First-principles data

formula  case  theory  remark  core-level In 3d binding-energy shift (relative to its element's mean in the defect-free film) [eV]
amorphous phase of InGaZnO4 (270 K/ps quench)  In atom (with a share of the trapped electrons; neighbours O at 2.06, 2.15 and 2.23 Å; nearest metal Ga at 2.57 Å; 3.79 Å from the defect) at interstitial H (charge -1; as a hydroxyl; nearest metals Zn at 2.6 Å, Zn at 2.7 Å, Zn at 2.8 Å, In at 2.9 Å and In at 3.3 Å)  HSE06 ΔSCF on r2SCAN geometries  not checked against measurements; a learned potential made the glass; metals trap two of the electrons, and in HSE06 such forms are almost never as stable as charge +1; includes a lasting rearrangement of the glass; without the cell's charged background, about 0.2 eV higher per unit of positive charge  -0.18
amorphous In2O3  In atom (neighbours O at 2.07, 2.10, 2.18, 2.20, 2.35 and 2.49 Å; nearest metal In at 2.94 Å; 3.03 Å from the defect) at interstitial H (charge +1; as a hydroxyl; nearest metals In at 2.6 Å, In at 2.6 Å, In at 2.9 Å, In at 3.0 Å and In at 3.2 Å)  HSE06 ΔSCF on r2SCAN geometries  not checked against measurements; a learned potential made the glass; without the cell's charged background, about 0.2 eV higher per unit of positive charge  0.36